Computed values

With HSE06 on r2SCAN geometries, we obtain for an O atom (bonded to 3 In and 1 Ga; to 3 In without the defect; 3.58 Å from the defect) at an O vacancy (charge 0; the missing O was bonded to 2 In and 1 Zn; nearest metals In at 1.6 Å, In at 1.7 Å, Zn at 2.2 Å, Ga at 3.2 Å and Zn at 3.3 Å) in low-density a-InGaZnO4 (ρ = 5.24 g/cm³) (remark: such values missed their lab check; a learned potential made the glass) a NQCC C_Q for ¹⁷O of 2.06 MHz.
With HSE06 on r2SCAN geometries, we obtain for an O atom (bonded to 4 In at 2.10 to 2.37 Å) in non-crystalline In–Ga–Zn oxide with [In]:[Ga]:[Zn] = 5:1:3 (quenched structure 3, no defects) (remark: such values missed their lab check; a learned potential made the glass) a NQCC C_Q for ¹⁷O of 0.70 MHz.
Calculations on an O atom (bonded to 3 In; 3.44 Å from the defect) at an O vacancy (charge 0; the missing O was bonded to 1 In, 1 Ga and 1 Zn; nearest metals Ga at 1.5 Å, In at 1.9 Å, Zn at 2.5 Å, Ga at 3.4 Å and Zn at 3.5 Å) in amorphous In-Ga-Zn oxide (In:Ga:Zn = 2:1:1) with LAK on r2SCAN geometries (remark: such values missed their lab check; a learned potential made the glass) yield a NQCC C_Q for ¹⁷O of 3.72 MHz.
Calculations on an O atom (bonded to 2 In and 2 Zn; 3.02 Å from the defect) at an O vacancy holding one H (charge +1; as H on metal; the missing O was bonded to 2 In and 1 Ga; nearest metals Ga at 1.6 Å, In at 2.1 Å, In at 2.9 Å, In at 3.1 Å and Ga at 3.2 Å) in amorphous In-Ga-Zn oxide (In:Ga:Zn = 4:2:3) with DFT-r2SCAN (remark: such values missed their lab check; a learned potential made the glass) yield a NQCC C_Q for ¹⁷O of -3.33 MHz and an asymmetry parameter η of the electric field gradient tensor of 0.62.